Computed values

Formula & Space group & Theory & Result \\
\hline
monoclinic Ra$_2$YB$_2$O$_6$Cl & P2$_1$/m & r2SCAN meta-GGA & average net Bader charge per Ra atom 1.66 e; average net Bader charge per Y atom 2.31 e; average net Bader charge per B atom 2.39 e; average net Bader charge per O atom -1.60 e; average net Bader charge per Cl atom -0.84 e \\
hexagonal NiY$_6$Sb$_2$ & P$\bar{6}$2m & r2SCAN+rVV10 & log-log slope of magnetic moment versus volume 0.23; hydrostatic bulk modulus 66.0 GPa \\